formula; space group; lab value; method; remark; result
high-pressure clinoenstatite (MgSiO3); C2/c; MgSiO3 (enstatite (orthorhombic), Pbca): density 3.18 g/cm³ (293 K); r²SCAN; -; "density 3.30 g/cm³; energy above competing phases 9 meV/atom; cohesive energy 6.04 eV/atom"
MoBa2N2; I4/m; -; r²SCAN; the magnetic order is undecided; net magnetic moment 0.10 μB per atom
ScZr3Fe2Ru2Sn4; Pm; -; r²SCAN; -; volume 19.3 Å³ per atom
Ag4ZnS3; Pm; -; r²SCAN+rVV10; -; net magnetic moment 0.00 μB per atom
Fe4Ge3; P-4m2; -; r²SCAN; -; formation energy 0.01 eV per atom
Ga2HgS2; R-3m; -; r²SCAN+rVV10; -; volume 22.9 Å³ per atom
Cs2ErInBr4Cl2; P21/c; -; r²SCAN+rVV10; -; "density 4.18 g/cm³; energy above competing phases 31 meV/atom"
PSe2; P21; -; HSE06; -; calculated least direct gap 1.69 eV
InZr2TiN5; Pnma; -; r²SCAN; -; formation energy -1.37 eV per atom
TcSnBa2O6; P4/mmm; -; r²SCANh; -; formation energy -2.45 eV per atom
RbScC2O6; C2/c; -; r²SCAN; -; volume 13.3 Å³ per atom
NbSnSe4; P312; -; r²SCAN+rVV10; -; volume 24.7 Å³ per atom